Computed values

Calculations on CuSCN (P63mc) with r2SCAN+rVV10 yield a minimum optical vibrational frequency of 23 cm⁻¹, a highest Γ-point phonon frequency including LO–TO splitting of 2206 cm⁻¹, a combined spectral width of the hyperbolic regions of 27 cm⁻¹ and a lowest polar phonon frequency of 121 cm⁻¹.
With DFT (r2SCAN), we obtain for LaAlSi (P-6m2, No. 187) a magnetic moment of 0.0 μB per atom.
With hybrid DFT (HSE06), we obtain for Tl3GaF6 (Fm-3m, No. 225) a calculated energy band gap of 4.2 eV.
Calculations on IrPtP (F-43m) with r2SCAN+rVV10 yield a mass per unit volume of 15.81 g/cm³, a formation energy with respect to competing phases of 131 meV per atom, a cohesive energy (E_coh) of 6.10 eV/atom and an electronic density of states at the Fermi level N(E_F) of 0.63 per eV per atom.
Calculations on K3V3O6(AsO4)2 (P31m, No. 157) with r2SCAN, of the electrons alone, at long wavelengths yield a refr. index of 1.891 and a birefringence Δn of 0.394.
Calculations on Ba2SbTe2F3 (P3m1, No. 156) with r2SCAN+rVV10 yield a heat of formation of -2.6 eV/atom.
With DFT (r2SCAN), we obtain for Ag5GaO2 (P-3m1) a V/N of 15 Å^3/atom.
With DFT (r2SCAN), we obtain for FePdH (R3m, No. 160) a mass per unit volume of 9.18 g/cm³, a cohesive energy (E_coh) of 3.67 eV/atom and an electronic density of states at the Fermi level N(E_F) of 0.53 per eV per atom.
Calculations on Te2SO7 (Pmn2_1, No. 31) with hybrid DFT (HSE06) yield a calculated E_g (direct) of 5.01 eV.
With the Bethe-Salpeter equation (on r2SCAN's bands), we obtain for Ca3Zr2TiO9 (P3c1, No. 158) (gap: HSE06) a BSE binding energy of the lowest singlet exciton of 1.128 eV, a splitting between the lowest singlet and the lowest bright exciton of 317 meV, an energy spacing from the lowest singlet exciton (S_1) to the first nondark one of 216 meV, a total oscillator strength per unit volume of the lowest-energy bright exciton of 0.14 per nm³, an oscillator strength of the first bright exciton along its strongest polarization direction of 0.2 per nm³ and an exciton singlet–triplet splitting of 194.1 meV.
With hybrid DFT (HSE06), we obtain for RuOsGe3 (Pbcn, No. 60) a calculated energy band gap of 1.2 eV.
With r2SCAN+rVV10, we obtain for CaGa4O7 (C2/c, No. 15) a heat of formation of -2.3 eV/atom.
With r2SCAN's bands fitted to HSE06's (with spin-orbit coupling), we obtain for B1 sodium hydride (temperature: 600, bands: hse06, doping: 20) a signed HSE06+SOC energy gap of the underlying bands (negative = overlap) of 4.84 eV.
Calculations on CsHg2ScCl6 (C2/m) with DFT (r2SCAN) yield a high-frequency dielectric constant ε_∞ (r2SCAN) of 4.01.
Calculations on CsK2Cu3As2 (R-3m, No. 166) (gap: own, wavelength: 589, thickness: 500) with r2SCAN+rVV10 with independent particles and r2SCAN+rVV10's gap yield a polarization anisotropy of the absorption onset of 0.32 eV, an α at λ = 589 nm of 21.30 per μm, a maximum theoretical power conversion efficiency (PCE) of a solar absorber layer 500 nm thick of 30.9 % and an ion-clamped dielectric constant within the independent-particle approximation (IPA) of 8.14.
With r2SCAN+rVV10, we obtain for Sn2SeBr2 (P2_1/m, No. 11) (remark: without LO-TO splitting) a highest phonon wavenumber at q = 0 (without LO–TO splitting) of 179 cm⁻¹.